Calculated properties

PET-MAD-S 1.6 (machine-learned potential) predicts that C1 Hf1 N1 Zr1 [P3m1, #156] (4/4 SL) has an E_form of -1.41 eV per atom. AM05 predicts that silver niobate [R-3c, #167] (remark: doubtful: it includes the strain energy of another functional's geometry) has an E_form of -1.86 eV per atom. PET-OMat-S (machine-learned potential) predicts that ordered ZrTa0.5Nb0.5CN [Pc, #7] (2/2 SL) has an E_form of -1.13 eV per atom. LDA gives Tl2AlGaSe2Te2 [R3m] (2 + 2 superlattice) (remark: doubtful: it includes the strain energy of another functional's geometry) an E_form of -0.23 eV per atom. r²SCAN gives strontium digermanide [P6/mmm, #191] (remark: doubtful: it includes the strain energy of another functional's geometry) an E_form of -0.46 eV per atom. GGA-PBEsol gives Au2 Ge1 In1 Ni2 Pd2 [P3m1, #156] (1/1 SL) an E_form of 0.06 eV per atom. GGA-PBE predicts that Co1 Ni2 Pd1 Pt1 [Pm, #6] (1/1 SL) (remark: doubtful: it includes the strain energy of another functional's geometry) has an E_form of 0.04 eV per atom. PET-OMAD-S (machine-learned potential) predicts that Ag2 Bi1 Li4 Sb1 [P-4m2, #115] (3/3 SL) has an E_form of -0.42 eV per atom. r²SCAN gives Co1 Cu1 [P4/mmm, #123] (1/1 SL) (remark: doubtful: it includes the strain energy of another functional's geometry) an E_form of 0.13 eV per atom. GGA-PBEsol gives lithium thiogallate [P-3m1, #164] an E_form of -0.95 eV per atom. LDA predicts that ordered Sn0.25Si0.25Ge0.5 [P-4m2, #115] (remark: doubtful: it includes the strain energy of another functional's geometry) has an E_form of 0.09 eV per atom. GGA-PBE predicts that Ge4 Hf1 Ta1 Zr2 [Pmmm, #47] (1/1 SL) has an E_form of -0.43 eV per atom. GGA-PBEsol gives Ge3 Pb1 Si2 [Imm2, #44] an E_form of 0.14 eV per atom. LDA predicts that Cd1 Pb3 Se2 Te2 [Cm, #8] (1/1 SL) has an E_form of -0.40 eV per atom. GGA-PBE predicts that HfGeSi2O8 [Pmm2] (2 + 2 superlattice) (remark: doubtful: it includes the strain energy of another functional's geometry) has an E_form of -2.47 eV per atom. GGA-PBE gives GaBiSb2Se6 [P1] (2 + 2 superlattice) an E_form of -0.29 eV per atom. PBE+D3(BJ) gives ordered GaAs0.25P0.25Sb0.5 [P-4m2, #115] (2/2 SL) an E_form of -0.18 eV per atom. GGA-PBE gives C1 Mo2 N3 Ti2 [P3m1, #156] an E_form of -0.74 eV per atom. vdW-DF-cx predicts that ordered SnS0.5Se0.5 [P3m1, #156] (remark: doubtful: it includes the strain energy of another functional's geometry) has an E_form of -0.51 eV per atom. PET-MAD-S 1.6+D3(BJ) (machine-learned potential) gives ordered Mg0.5Zn0.25Cd0.25Te [P-4m2, #115] (1/1 SL) an E_form of -0.80 eV per atom. GGA-PBE predicts that CrFeCN [P3m1] (4 + 4 superlattice) has an E_form of 0.07 eV per atom. r²SCAN+rVV10 gives Co3 Pd1 [Imm2, #44] (remark: doubtful: it includes the strain energy of another functional's geometry) an E_form of 0.07 eV per atom. PBE+D3(BJ) predicts that a freestanding sheet of ordered In0.5Ga0.5Se has an E_form of -0.44 eV per atom. GGA-PBEsol predicts that lanthanum nickel carbide [Amm2, #38] (remark: doubtful: it includes the strain energy of another functional's geometry) has an E_form of -0.26 eV per atom. LAK gives Mo1 S2 Se1 Te1 V1 [P3m1, #156] (1/1 SL) (remark: doubtful: it includes the strain energy of another functional's geometry) an E_form of -0.65 eV per atom. GGA-PBE predicts that potassium hexabromoselenate [Fm-3m, #225] has an E_form of -0.99 eV per atom. GGA-PBE gives Ni7Sn4 [P-6m2] an E_form of -0.17 eV per atom. GGA-PBE gives Zr2SnSiO8 [I-4m2] an E_form of -2.70 eV per atom. MS2 predicts that Cd2SiGeN4 [P3m1] (1 + 1 superlattice) (remark: doubtful: it includes the strain energy of another functional's geometry) has an E_form of 0.16 eV per atom. LDA predicts that Mo2 O1 P2 [R-3m, #166] has an E_form of -0.53 eV per atom. SevenNet-l3i5 (machine-learned potential) gives ordered GaAl0.5In0.5O3 [Cm, #8] (1/1 SL) an E_form of -2.04 eV per atom. r²SCAN gives KTlPb2I6 [Amm2] (1 + 1 superlattice) an E_form of -1.10 eV per atom.